Calculated properties

Task: estimate the r2SCAN meta-GGA result for an O atom (bonded to 2 In and 1 Zn; 2.67 Å from the defect) at an O vacancy holding one H (charge +1; as H on metal; the missing O was bonded to 3 In; nearest metals In at 2.1 Å, In at 2.2 Å, In at 2.6 Å, Ga at 2.7 Å and Ga at 3.2 Å) in amorphous In-Ga-Zn oxide (In:Ga:Zn = 2:1:3) (remark: not checked against measurements; a learned potential made the glass; without the cell's charged background, about 0.2 eV higher per unit of positive charge; with the core hole its sign may differ).
Answer: initial-state oxygen 1s core-electron binding energy minus its mean value in the film without defects -0.33 eV and O 1s BE shift (initial state only, same atom, defective minus pristine) 0.19 eV

Q: What does r2SCAN meta-GGA give for an O atom (bonded to 1 In and 2 Ga; 3.71 Å from the defect) at an O vacancy holding one H (charge +1; as H on metal; the missing O was bonded to 1 In and 3 Ga; nearest metals Ga at 1.9 Å, Ga at 1.9 Å, Ga at 2.2 Å, In at 2.3 Å and Ga at 3.4 Å) in amorphous indium gallium oxide with an atomic In:Ga ratio of 1:2 (remark: not checked against measurements; a learned potential made the glass; without the cell's charged background, about 0.2 eV higher per unit of positive charge; with the core hole its sign may differ)?
A: The initial-state oxygen 1s core-electron binding energy minus its mean value in the film without defects is 0.21 eV and the O 1s BE shift (initial state only, same atom, defective minus pristine) is 0.24 eV.

Task: estimate the r2SCAN meta-GGA result for an O atom (bonded to 3 In and 1 Ga; 2.26 Å from the defect) at interstitial H (charge -1; as a hydroxyl; nearest metals In at 2.4 Å, Ga at 2.6 Å, In at 2.6 Å, In at 2.7 Å and In at 2.8 Å) in amorphous In-Ga oxide (In:Ga = 3:1) (remark: not checked against measurements; a learned potential made the glass; it may ionize in a larger cell; metals trap two of the electrons, and in HSE06 such forms are almost never as stable as charge +1; without the cell's charged background, about 0.2 eV higher per unit of positive charge; with the core hole its sign may differ).
Answer: initial-state oxygen 1s core-electron binding energy minus its mean value in the film without defects -0.18 eV and O 1s BE shift (initial state only, same atom, defective minus pristine) 0.00 eV

Q: What does r2SCAN meta-GGA give for an O atom (of a hydroxyl; neighbours Zn at 1.99 Å (which has 4 O), In at 2.22 Å (4 O), Zn at 2.42 Å (5 O); H at 0.978 Å; 0.98 Å from the defect) at interstitial H (charge -1; as a hydroxyl; nearest metals Zn at 2.5 Å, In at 2.5 Å, Zn at 2.6 Å, In at 2.7 Å and Zn at 2.7 Å) in amorphous indium zinc oxide with an atomic In:Zn ratio of 1:3 (remark: not checked against measurements; a learned potential made the glass; it may ionize in a larger cell; metals trap two of the electrons, and in HSE06 such forms are almost never as stable as charge +1; without the cell's charged background, about 0.2 eV higher per unit of positive charge; with the core hole its sign may differ)?
A: The initial-state oxygen 1s core-electron binding energy minus its mean value in the film without defects is -0.08 eV and the O 1s BE shift (initial state only, same atom, defective minus pristine) is -0.12 eV.

Task: estimate the r2SCAN meta-GGA result for an O atom (bonded to 1 Ga and 2 Zn; 3.24 Å from the defect) at interstitial H (charge +1; as a hydroxyl; nearest metals Ga at 2.4 Å, Zn at 2.4 Å, Ga at 3.0 Å, Zn at 3.1 Å and Zn at 3.5 Å) in amorphous gallium zinc oxide with an atomic Ga:Zn ratio of 1:1 (remark: not checked against measurements; a learned potential made the glass; without the cell's charged background, about 0.2 eV higher per unit of positive charge; with the core hole its sign may differ).
Answer: initial-state oxygen 1s core-electron binding energy minus its mean value in the film without defects -0.31 eV and O 1s BE shift (initial state only, same atom, defective minus pristine) 0.09 eV

Task: estimate the r2SCAN meta-GGA result for an O atom (bonded to 1 In and 3 Zn; 3.23 Å from the defect) at interstitial H (charge +1; as a hydroxyl; nearest metals Zn at 2.4 Å, In at 2.7 Å, In at 2.8 Å, In at 3.0 Å and In at 3.5 Å) in amorphous indium zinc oxide with an atomic In:Zn ratio of 5:1 (remark: not checked against measurements; a learned potential made the glass; without the cell's charged background, about 0.2 eV higher per unit of positive charge; with the core hole its sign may differ).
Answer: initial-state oxygen 1s core-electron binding energy minus its mean value in the film without defects 0.10 eV and O 1s BE shift (initial state only, same atom, defective minus pristine) -0.38 eV

Task: estimate the r2SCAN meta-GGA result for an O atom (bonded to 3 In and 1 Zn; 3.17 Å from the defect) at an O vacancy with one H 2.0 Å away (charge -1; as H on metal; the missing O was bonded to 1 In, 1 Ga and 1 Zn; the metals nearest to the vacant site are Zn at 1.6 Å, Ga at 1.7 Å, In at 2.3 Å, Zn at 3.4 Å and In at 3.4 Å) in In-Ga-Zn oxide (amorphous, 5:1:6 metal atomic ratio) (remark: not checked against measurements; a learned potential made the glass; it may ionize in a larger cell; metals trap two of the electrons, and in HSE06 such forms are almost never as stable as charge +1; without the cell's charged background, about 0.2 eV higher per unit of positive charge; with the core hole its sign may differ).
Answer: initial-state oxygen 1s core-electron binding energy minus its mean value in the film without defects -0.06 eV and O 1s BE shift (initial state only, same atom, defective minus pristine) -0.14 eV

Q: What does r2SCAN meta-GGA give for an O atom (bonded to 2 In, 1 Ga and 1 Zn; 2.70 Å from the defect) at an O vacancy (charge +2; the missing O was bonded to 2 Ga and 1 Zn; nearest metals Ga at 1.8 Å, Zn at 1.9 Å, Ga at 2.7 Å, Ga at 2.7 Å and Ga at 3.4 Å) in amorphous In-Ga-Zn oxide (In:Ga:Zn = 2:1:1) (remark: not checked against measurements; a learned potential made the glass; without the cell's charged background, about 0.2 eV higher per unit of positive charge; with the core hole its sign may differ)?
A: The initial-state oxygen 1s core-electron binding energy minus its mean value in the film without defects is 0.67 eV and the O 1s BE shift (initial state only, same atom, defective minus pristine) is 0.41 eV.

Task: estimate the r2SCAN meta-GGA result for an O atom (bonded to 3 In and 1 Zn; 3.67 Å from the defect) at an O vacancy (charge 0; the missing O was bonded to 2 In and 2 Zn; nearest metals In at 1.7 Å, Zn at 2.1 Å, Zn at 2.4 Å, In at 2.6 Å and Zn at 3.2 Å) in amorphous indium zinc oxide with an atomic In:Zn ratio of 1:2 (remark: not checked against measurements; a learned potential made the glass; it may ionize in a larger cell; with the core hole its sign may differ).
Answer: initial-state oxygen 1s core-electron binding energy minus its mean value in the film without defects -0.17 eV and O 1s BE shift (initial state only, same atom, defective minus pristine) -0.16 eV

Task: estimate the r2SCAN meta-GGA result for an O atom (bonded to 2 In and 2 Zn; 3.35 Å from the defect) at interstitial H (charge -1; as H on metal; nearest metals In at 1.8 Å, In at 2.0 Å, Zn at 2.9 Å, Zn at 3.1 Å and In at 3.4 Å) in amorphous indium zinc oxide with an atomic In:Zn ratio of 2:1 (remark: not checked against measurements; a learned potential made the glass; usually not the lowest form at this charge; without the cell's charged background, about 0.2 eV higher per unit of positive charge; with the core hole its sign may differ).
Answer: initial-state oxygen 1s core-electron binding energy minus its mean value in the film without defects 0.21 eV and O 1s BE shift (initial state only, same atom, defective minus pristine) 0.10 eV

Task: estimate the r2SCAN meta-GGA result for an O atom (bonded to 2 In and 2 Zn; 3.22 Å from the defect) at an O vacancy (charge +2; the missing O was bonded to 2 In and 2 Zn; nearest metals Zn at 2.3 Å, In at 2.3 Å, In at 2.3 Å, Zn at 2.8 Å and Zn at 3.2 Å) in In-Ga-Zn oxide (amorphous, 1:1:2 metal atomic ratio) (remark: not checked against measurements; a learned potential made the glass; without the cell's charged background, about 0.2 eV higher per unit of positive charge; with the core hole its sign may differ).
Answer: initial-state oxygen 1s core-electron binding energy minus its mean value in the film without defects 0.30 eV and O 1s BE shift (initial state only, same atom, defective minus pristine) 0.30 eV

Task: estimate the r2SCAN meta-GGA result for an O atom (bonded to 2 In and 2 Zn; 3.04 Å from the defect) at an O vacancy (charge +2; the missing O was bonded to 2 In and 1 Zn; nearest metals Zn at 2.2 Å, In at 2.6 Å, In at 2.6 Å, Zn at 2.9 Å and In at 3.1 Å) in In-Ga-Zn oxide (amorphous, 3:1:2 metal atomic ratio) (remark: not checked against measurements; a learned potential made the glass; without the cell's charged background, about 0.2 eV higher per unit of positive charge; with the core hole its sign may differ).
Answer: initial-state oxygen 1s core-electron binding energy minus its mean value in the film without defects 0.23 eV and O 1s BE shift (initial state only, same atom, defective minus pristine) 0.54 eV

Task: estimate the r2SCAN meta-GGA result for an O atom (bonded to 3 In; 2.85 Å from the defect) at an O vacancy holding one H (charge -1; as H on metal; the missing O was bonded to 4 In; nearest metals In at 1.6 Å, In at 2.0 Å, In at 2.3 Å, In at 2.7 Å and In at 3.8 Å) in In-Ga-Zn oxide (amorphous, 4:1:1 metal atomic ratio) (remark: not checked against measurements; a learned potential made the glass; it may ionize in a larger cell; metals trap two of the electrons, and in HSE06 such forms are almost never as stable as charge +1; without the cell's charged background, about 0.2 eV higher per unit of positive charge; with the core hole its sign may differ).
Answer: initial-state oxygen 1s core-electron binding energy minus its mean value in the film without defects 0.02 eV and O 1s BE shift (initial state only, same atom, defective minus pristine) 0.30 eV

Q: What does r2SCAN meta-GGA give for an O atom (bonded to 1 Ga and 3 Zn; to 1 Ga and 2 Zn without the defect; 3.34 Å from the defect) at an O vacancy (charge 0; the missing O was bonded to 1 Ga and 3 Zn; nearest metals Zn at 1.7 Å, Zn at 1.8 Å, Zn at 1.9 Å, Ga at 3.0 Å and Zn at 3.2 Å) in amorphous Ga-Zn oxide (Ga:Zn = 1:2) (remark: not checked against measurements; a learned potential made the glass; includes a lasting rearrangement of the glass; with the core hole its sign may differ)?
A: The initial-state oxygen 1s core-electron binding energy minus its mean value in the film without defects is -0.30 eV and the O 1s BE shift (initial state only, same atom, defective minus pristine) is -0.01 eV.

Q: What does r2SCAN meta-GGA give for an O atom (bonded to 4 In; 2.26 Å from the defect) at interstitial H (charge -1; as a hydroxyl; nearest metals In at 2.6 Å, In at 2.7 Å, In at 2.7 Å, In at 2.9 Å and In at 2.9 Å) in am-In2O3 (remark: not checked against measurements; a learned potential made the glass; metals trap two of the electrons, and in HSE06 such forms are almost never as stable as charge +1; includes a lasting rearrangement of the glass; without the cell's charged background, about 0.2 eV higher per unit of positive charge; with the core hole its sign may differ)?
A: The initial-state oxygen 1s core-electron binding energy minus its mean value in the film without defects is -0.18 eV and the O 1s BE shift (initial state only, same atom, defective minus pristine) is -0.24 eV.

Task: estimate the r2SCAN meta-GGA result for an O atom (bonded to 2 In and 2 Ga; to 1 In and 2 Ga without the defect; 2.94 Å from the defect) at interstitial H (charge -1; as H on metal; nearest metals In at 1.7 Å, In at 3.0 Å, Ga at 3.1 Å, Ga at 3.3 Å and Ga at 3.6 Å) in amorphous In-Ga-Zn oxide (In:Ga:Zn = 2:3:1) (remark: not checked against measurements; a learned potential made the glass; usually not the lowest form at this charge; without the cell's charged background, about 0.2 eV higher per unit of positive charge; with the core hole its sign may differ).
Answer: initial-state oxygen 1s core-electron binding energy minus its mean value in the film without defects 0.26 eV and O 1s BE shift (initial state only, same atom, defective minus pristine) -0.26 eV